Simulation summary

Zr$_{2}$Pt$_{4}$AlSi$_{3}$ in P-4m2 | r2SCAN | reflectance (450 nm): 44 % | reflectance (550 nm): 52 % | reflectance (633 nm): 51 % | reflectance (650 nm): 51 %
Sr3Au7Ge4 in Imm2 | r2SCAN | states at the Fermi level per eV per atom of its element (Sr 4d): 0.27 | states at the Fermi level per eV per atom of its element (Au 5d): 0.085 | states at the Fermi level per eV per atom of its element (Ge 4s): 0.051 | states at the Fermi level per eV per atom of its element (Ge 4p): 0.37
Ba2Mg12Ag5 in R-3m | r2SCAN | width of hyperbolic range: 0.00 eV | mean interband ε2 from 800 to 2500 nm: 58
Ba$_{4}$Sr$_{5}$ in P6$_{3}$/mcm | r2SCAN | states at the Fermi level per eV per atom of its element (Ba 5d): 0.64 | states at the Fermi level per eV per atom of its element (Sr 4d): 0.54